DFT results

compound & theory & remark & result \\
\hline
I-42d ZnSnSb2(110) on F-43m InSb(110) & r2SCAN+rVV10 & not checked against measurements & band offset VBM(ZnSnSb$_{2}$) − VBM(InSb) 0.14 eV; band offset CBM(ZnSnSb$_{2}$) − CBM(InSb) 0.31 eV \\
hexagonal GdInO$_{3}$(10$\bar{1}$0)/tetragonal MgGeP$_{2}$(001) interface & r2SCAN+rVV10 with HSE06 band edges & 4f levels left out & band offset VBM(GdInO$_{3}$) − VBM(MgGeP$_{2}$) -2.43 eV; band offset CBM(GdInO$_{3}$) − CBM(MgGeP$_{2}$) -0.98 eV \\
monoclinic La$_{2}$Si$_{2}$O$_{7}$(011)/cubic BeSe(100) interface & r2SCAN+rVV10 with HSE06 band edges & - & band offset VBM(La$_{2}$Si$_{2}$O$_{7}$) − VBM(BeSe) -2.48 eV; band offset CBM(La$_{2}$Si$_{2}$O$_{7}$) − CBM(BeSe) 1.13 eV \\
monoclinic Te$_{2}$O$_{5}$(001)/cubic CsH(100) interface & r2SCAN+rVV10 with HSE06 band edges & - & band offset VBM(Te$_{2}$O$_{5}$) − VBM(CsH) -0.56 eV; band offset CBM(Te$_{2}$O$_{5}$) − CBM(CsH) -0.45 eV \\
tetragonal ZrO$_{2}$(100)/trigonal SrMg$_{2}$As$_{2}$(10$\bar{1}$1) interface & r2SCAN+rVV10 with HSE06 band edges & - & band offset VBM(ZrO$_{2}$) − VBM(SrMg$_{2}$As$_{2}$) -3.71 eV; band offset CBM(ZrO$_{2}$) − CBM(SrMg$_{2}$As$_{2}$) 0.13 eV \\
tetragonal AlInP$_{2}$(112) [zincblende (110)]/tetragonal ZnGeAs$_{2}$(110) interface, coincidence cell 2 & r2SCAN+rVV10 & not checked against measurements & band offset VBM(AlInP$_{2}$) − VBM(ZnGeAs$_{2}$) -0.67 eV; band offset CBM(AlInP$_{2}$) − CBM(ZnGeAs$_{2}$) 0.54 eV \\
I4/mmm Sr4P2O(001) on Ibam Ba2ZnAs2(010) & r2SCAN+rVV10 with HSE06 band edges & - & band offset VBM(Sr$_{4}$P$_{2}$O) − VBM(Ba$_{2}$ZnAs$_{2}$) -0.58 eV; band offset CBM(Sr$_{4}$P$_{2}$O) − CBM(Ba$_{2}$ZnAs$_{2}$) 0.21 eV \\
tetragonal CdZnTe$_{2}$(100) [zincblende (110)]/orthorhombic In$_{4}$Te$_{3}$(010) interface & r2SCAN+rVV10 with HSE06 band edges & - & band offset VBM(CdZnTe$_{2}$) − VBM(In$_{4}$Te$_{3}$) -0.48 eV; band offset CBM(CdZnTe$_{2}$) − CBM(In$_{4}$Te$_{3}$) 0.59 eV \\